formula	symmetry	functional	result	expt.
Cs3Y3PuO8	R-3m	r2SCAN+U	volume 19.8 Å³/atom	-
Sr2SnSb4	P-4m2	r2SCAN+rVV10	mean Bader basin volume (Sr) 20.3 Å³; mean Bader basin volume (Sn) 29.4 Å³; mean Bader basin volume (Sb) 39.2 Å³	-
chalcopyrite CuInS2	I-42d	r2SCAN meta-GGA	electron density of states mass 0.087 m_e; effective density of conduction states at 300 K 6.5e+17 per cm³; distance to the next conduction band 1.81 eV; hole mass 0.98 m_e; hole density of states mass 2.0 m_e; effective density of valence states at 300 K 7e+19 per cm³	hole mass 1.3 m_e (roquesite, Hall effect)
CsNaPtH6	P312	r2SCAN meta-GGA	formation energy -0.40 eV/atom	-
C10H10CaO8S2	P-1	r2SCAN+rVV10	energy above hull 166 meV/atom; cohesive energy 5.00 eV/atom; density 1.80 g/cm³	-
CuMnInTe3	Cm	r2SCAN+rVV10	elastic constant (C11) 79.1 GPa; elastic constant (C12) 29.1 GPa; elastic constant (C13) 36.0 GPa; elastic constant (C22) 75.1 GPa; elastic constant (C23) 38.4 GPa; elastic constant (C33) 71.2 GPa	-
Rb2CuBr3Cl	Immm	r2SCAN+U+rVV10	volume 30.1 Å³/atom	-
pyrite-type MgSe2	-	r2SCAN + SOC	valence spin splitting 0.00 meV; valence spin splitting coefficient α 0.00 eV Å; conduction spin splitting 0.00 meV; conduction spin splitting coefficient α 0.00 eV Å	-
Ag(HF2)F2	Cmcm	r2SCAN+rVV10	nearest neighbours (H–F) 1.14 Å; nearest neighbours (Ag–F) 1.89 Å	-
Li2YAtO6	R-3	HSE06 hybrid DFT	calculated least direct gap 3.24 eV; calculated band gap with spin-orbit coupling 3.09 eV; calculated least direct gap with spin-orbit coupling 3.29 eV	-
HfGeTe4	Cmc21	r2SCAN+rVV10	elastic constant (C44) 19.9 GPa; elastic constant (C55) 23.7 GPa; elastic constant (C66) 15.3 GPa	-
CsCuO	Cmcm	r2SCAN+rVV10	mean Bader charge (Cs) 0.80 e; mean Bader charge (Cu) 0.41 e; mean Bader charge (O) -1.21 e	-
Ni5S4	I-42m	r2SCAN meta-GGA	nearest neighbours (Ni–S) 2.18 Å	-
TaNi2TeSe2	P21/m	r2SCAN+rVV10	interband ε2 (3 eV) 11; interband ε2 (5 eV) 5.6	-
Sc4MgGa3	R-3m	r2SCAN meta-GGA	interband ε2 (3 eV) 11; interband ε2 (5 eV) 8.3	-
Ti2NbPtN	P4/mmm	r2SCAN meta-GGA	log moment slope with log volume 2.12; hydrostatic bulk modulus 225 GPa	-